DFT results

- La2AlTe (R-3m): DFT-HSE06 bulk elastic modulus 50 GPa
- PrPtPdMg (P63mc): PET-OMat-S (machine-learned potential) bulk elastic modulus 87 GPa